Computed values

## tetragonal AuPd2Sc5 (I4/mcm, tetragonal), neutral vacant scandium site (12-fold site), relative to the pure elements, supercell of 32 atoms
PET-OMat-S (machine-learned potential) results
formation energy: 1.79 eV

## B2 InY (Pm-3m, cubic), neutral vacant indium site, supercell of 32 atoms, under yttrium-rich conditions
HSE06 results
remark: doubtful: it includes the strain energy of another functional's geometry
formation energy: 0.03 eV

## tetragonal Mn2SrBaO5 (P4/mmm, tetragonal), neutral vacant oxygen site (site 1 of 2), relative to the pure elements, supercell of 36 atoms
r2SCAN results
remark: not the ground state
formation energy: 3.68 eV

## AgZn5 (P-62m), neutral Zn vacancy (next to 2 Ag and 10 Zn), 36-atom cell, Zn-rich
HSE06 results
remark: doubtful: it includes the strain energy of another functional's geometry
formation energy: 0.26 eV

## trigonal Mo2NbTaP4 (P3m1, trigonal), neutral vacant phosphorus site (site 7 of 8), relative to the pure elements, supercell of 48 atoms
PET-OMAD-S (machine-learned potential) results
formation energy: 3.65 eV

## Sn2Si2Ge3 (P1), neutral Ge vacancy (site 5 of 6), 42-atom cell, from the pure elements
r2SCAN results
remark: doubtful: it includes the strain energy of another functional's geometry
formation energy: 2.81 eV

## tetragonal Ga7P2As5 (I-4m2, tetragonal), neutral vacant phosphorus site, relative to the pure elements, supercell of 28 atoms
LDA results
remark: doubtful: it includes the strain energy of another functional's geometry
formation energy: 3.15 eV

## trigonal NbTa4Ti3C4 (P3m1, trigonal), neutral interstitial tantalum, relative to the pure elements, supercell of 48 atoms
PBEsol results
formation energy: 4.28 eV

## SnGe14C (P3m1), neutral C interstitial, 48-atom cell, from the pure elements
r2SCAN+SOC results
remark: doubtful: it includes the strain energy of another functional's geometry
formation energy: -0.10 eV

## TiWMo2Si8 (P4/mmm), neutral Si vacancy (next to 1 Mo, 5 Si and 4 Ti), 48-atom cell, from the pure elements
PBEsol results
formation energy: 2.79 eV

## tetragonal GaPd5Y (P4/mmm, tetragonal), neutral vacant yttrium site, relative to the pure elements, supercell of 28 atoms
r2SCAN+D3(BJ) results
formation energy: 5.76 eV

## orthorhombic Sn2PbCaO6 (Amm2, orthorhombic), neutral antisite lead on the tin sublattice, relative to the pure elements, supercell of 30 atoms
PBEsol results
remark: doubtful: the cell isn't fully relaxed
formation energy: 2.56 eV

## SnTiS3Se, neutral vacant sulfur site (site 2 of 3) in a sheet, relative to the pure elements, supercell of 36 atoms
PET-OMat-S (machine-learned potential) results
formation energy: 0.20 eV

## orthorhombic ordered Cd0.25Zn0.75Te (Pmm2, orthorhombic), neutral vacant tellurium site (next to 2 Cd and 2 Zn), relative to the pure elements, supercell of 32 atoms
SCAN+rVV10 results
remark: doubtful: it includes the strain energy of another functional's geometry
formation energy: 2.49 eV

## tetragonal GaCd2LiS4 (I-42m, tetragonal), neutral vacant gallium site, relative to the pure elements, supercell of 32 atoms
HSE06 results
remark: doubtful: it includes the strain energy of another functional's geometry
formation energy: 6.93 eV

## tetragonal Al3BN2P2 (P-4m2, tetragonal), neutral vacant nitrogen site, relative to the pure elements, supercell of 64 atoms
PET-OMat-S (machine-learned potential) results
formation energy: 4.43 eV

## Ta2NbW4 (Cm), neutral W vacancy (site 3 of 4), 28-atom cell, from the pure elements
rev-vdW-DF2 results
remark: doubtful: it includes the strain energy of another functional's geometry
formation energy: 4.08 eV

## Mn2Al3Si2 (Cm), neutral Al interstitial, 35-atom cell, from the pure elements
PBEsol results
formation energy: 0.45 eV

## K3TiNb2O9 (P-3m1), neutral K vacancy (site 1 of 2), 30-atom cell, from the pure elements
MACE-MPA-0 (machine-learned potential) results
formation energy: 4.46 eV

## cubic Zn4NbTi (F-43m, cubic), neutral interstitial boron atom, relative to the pure elements, supercell of 24 atoms
vdW-DF3-opt2 results
remark: doubtful: it includes the strain energy of another functional's geometry
formation energy: 1.18 eV

## cubic InIr7 (Fm-3m, cubic), neutral interstitial boron atom, supercell of 32 atoms, under iridium-rich conditions
HSE06 results
remark: doubtful: it includes the strain energy of another functional's geometry
formation energy: 0.54 eV

## tetragonal PbSr3Te4 (P4/mmm, tetragonal), neutral antisite strontium on the lead sublattice, relative to the pure elements, supercell of 32 atoms
r2SCAN results
formation energy: -3.06 eV

## rhombohedral Ga3Zn3V (R-3m, rhombohedral), neutral interstitial vanadium, relative to the pure elements, supercell of 28 atoms
MACE-MPA-0 (machine-learned potential) results
formation energy: 0.37 eV

## Y4Sb3Bi (Pm-3m), neutral Bi interstitial, 32-atom cell, from the pure elements
AM05 results
remark: doubtful: it includes the strain energy of another functional's geometry
formation energy: 3.41 eV

## Ti5TaAl2C4 (P-3m1), neutral Ti vacancy (site 3 of 3), 48-atom cell, from the pure elements
PBEsol results
formation energy: 7.96 eV

## Pd5CuGa6 (C2/m), neutral Cu-on-Pd antisite (site 3 of 3), 36-atom cell, from the pure elements
r2SCAN-L results
remark: doubtful: it includes the strain energy of another functional's geometry
formation energy: 0.96 eV

## tetragonal AgCoRu6 (P4/mmm, tetragonal), neutral vacant cobalt site, relative to the pure elements, supercell of 32 atoms
BEEF-vdW results
remark: doubtful: it includes the strain energy of another functional's geometry
formation energy: 2.71 eV

## YSc2In3N6 (Cm), neutral Sc vacancy (site 1 of 2), 24-atom cell, from the pure elements
r2SCAN results
formation energy: 9.46 eV

## orthorhombic Zr2Hf6CN7 (Pmmm, orthorhombic), neutral vacant hafnium site (site 1 of 4), relative to the pure elements, supercell of 32 atoms
TM results
remark: doubtful: it includes the strain energy of another functional's geometry
formation energy: 3.00 eV

## monoclinic GaB3N2P2 (Cm, monoclinic), neutral antisite gallium on the phosphorus sublattice (next to 3 B), relative to the pure elements, supercell of 32 atoms
rVV10 results
formation energy: 1.32 eV

## rhombohedral Ga2ZnAuSc4 (R-3m, rhombohedral), neutral vacant gallium site, relative to the pure elements, supercell of 32 atoms
PBEsol results
formation energy: 2.02 eV

## monoclinic W2InCuO8 (P2, monoclinic), neutral vacant tungsten site (site 2 of 2), relative to the pure elements, supercell of 24 atoms
WC results
remark: doubtful: it includes the strain energy of another functional's geometry
formation energy: 13.01 eV